First-principles data

Cmce Bi2TeO6(010) on I-42d ZnGeP2(100) | r²SCAN+rVV10 | work of separation W_sep: 1.93 J m⁻² | shortest nearest-neighbor distance across the interface: 1.53 Å | dipole-induced potential shift at the interface: 1.07 eV
Ru(0001)/rock salt-type NbC(001) interface | r²SCAN+rVV10 | work of separation W_sep: 3.74 J m⁻² | work of adhesion Wad (at most 2γ_metal): 3.74 J m⁻² | contact angle (CA): 81 ° | interfacial spacing d: 2.09 Å
P42/mnm GeO2(101) on R-3m B6O(10-11) | r²SCAN+rVV10 | work of separation W_sep: 3.62 J m⁻² | shortest nearest-neighbor distance across the interface: 1.42 Å | dipole-induced potential shift at the interface: -0.43 eV
SrTa2O6(100)/cubic ZnS(110) junction | r²SCAN+rVV10 | work of separation W_sep: 1.02 J m⁻² | shortest nearest-neighbor distance across the interface: 2.05 Å | dipole-induced potential shift at the interface: -2.36 eV
WS2(0001)/KTbS2(0001) junction | r²SCAN+rVV10 | work of separation W_sep: 0.26 J m⁻² | shortest nearest-neighbor distance across the interface: 3.13 Å | dipole-induced potential shift at the interface: 2.18 eV
CuAu(101) on LaScO3(001) (orthorhombic perovskite structure) | r²SCAN+rVV10 (remark: this method failed a lab check: a work of adhesion's change between two substrates) | work of separation W_sep: 1.16 J m⁻² | work of adhesion Wad (at most 2γ_metal): 1.16 J m⁻² | contact angle (CA): 100 °
WC(10-10)/tetragonal GeO2(100) junction | r²SCAN+rVV10 (remark: this method failed a lab check: work of separation) | work of separation W_sep: 1.33 J m⁻²
6H SiC(0001)B/V2O5(001) junction | r²SCAN+rVV10 | work of separation W_sep: 1.33 J m⁻² | shortest nearest-neighbor distance across the interface: 1.61 Å | dipole-induced potential shift at the interface: -2.19 eV
TaO2(110)/trigonal La2O3(01-11) junction | r²SCAN+rVV10 (remark: this method failed a lab check: work of separation) | work of separation W_sep: 2.08 J m⁻²
Co(0001) on In2O3(11−20) (corundum structure) | r²SCAN+rVV10 (remark: this method failed a lab check: a work of adhesion's change between two substrates) | work of separation W_sep: 2.06 J m⁻² | work of adhesion Wad (at most 2γ_metal): 2.06 J m⁻² | contact angle (CA): 101 °
AlAs(110)/MnTiO3(01-12) junction | r²SCAN+rVV10 | work of separation W_sep: 1.07 J m⁻² | shortest nearest-neighbor distance across the interface: 1.75 Å | dipole-induced potential shift at the interface: 1.32 eV
Ti3Al(0001)/ScSb(100) junction | r²SCAN+rVV10 | work of separation W_sep: 2.43 J m⁻² | shortest nearest-neighbor distance across the interface: 2.70 Å | contact potential across the interface: 0.09 eV